Formula, Case, Method, Remark, Result
"V_O near the a-SiO2/a-InGaZnO4 interface, model 2", "interface 1, depth 3.2 Å into a-InGaZnO4, CN(Ga) = 2, CN(Zn) = 1", TASK, one site in one model; a metastable level in HSE06; the glass itself may hold the carrier; a nearby site is lower; a lower state of another sort isn't counted; not converged with the cell's size; a lower structure may be missing; the same calculation in HSE06 missed its lab check, "trap energy ET − EV for the +2/+1 transition, with respect to the a-InGaZnO4 valence band 1.82 eV"
a-InGaZnO4 model prepared by cooling at 270 K/ps, "O atom (bonded to 2 Ga and 1 Zn; 3.00 Å from the defect) at an O vacancy (charge +2; the missing O was bonded to 1 In, 1 Ga and 1 Zn; nearest metals Zn at 2.1 Å, In at 2.5 Å, Ga at 3.0 Å, Ga at 3.1 Å and Ga at 3.5 Å)", HSE06 on r²SCAN geometries, "such values missed their lab check; a learned potential made the glass; the sign means little, as η is near 1", ¹⁷O QCC (C_Q) 4.99 MHz
elementary step CHNH* → HCN* + H* on the N-terminated (10-11) surface of ε-phase TaN, -, RPBE//rev-vdW-DF2, -, forward activation barrier from the adsorbed reactant 1.15 eV
[Ga(C2H3N)(H2O)5]3+ cation in aqueous media, "octahedral, singlet, ligand bound by 1 N; ligand, in any protonation state: acetonitrile", B3LYP-D4/C-PCM with no outer waters, -, maximum harmonic frequency ω_max 3780 cm-1
gas-phase dissociative ionization e⁻ + C5F12 → n-C4F9 + CF3⁺ + 2 e⁻, parent molecule: perfluoropentane, r²SCAN-D4//ωB97X-D3(BJ), -, thermodynamic threshold (T = 0 K) 12.64 eV
a free-standing (011) film of 8 cation layers cut from monoclinic (P21/c) ZrO2, with 5 H2O taken up on each face per 38 Å² cell, one-shot HSE06 on r²SCAN+rVV10 orbitals and geometries, not checked against measurements, excess energy over the bulk monoclinic (P21/c) polymorph and free H2O molecules at 0 K -171.5 meV per cation
Zr at the coincidence interface of Cu(111) with Si-terminated 3C-SiC(111), "one solute atom per 0.72 nm², matched at 13:9 surface cells, rotated by 13.9°, SiC strained by -1.4% and -1.4%", DFT-PBEsol, "the same calculation in r2SCAN missed its lab check; an idealized interface, with no sites tried inside the SiC; the conductor would break within itself first", "Rice-Wang change in cleavage work per impurity atom (negative when embrittling), impurity left on the Cu side of the cleaved interface 0.70 eV"
GaN(000-1):H, "reaction Mg(C5H5)2(g) + H* → MgC5H5* + C5H6(g) (exchange with a surface group; the molecule's C atom bonds to the surface group's H atom, and the rest of the molecule stays on the surface) at a surface N atom, fractional H surface coverage 0.75, slab supercell with 1.05 nm² surface area per side", ωB97M-V//r²SCAN+rVV10, not checked against measurements; a lower path may exist; includes a rearrangement after desorption, overall energy barrier including desorption (largest rise from any state to a later one) 1.64 eV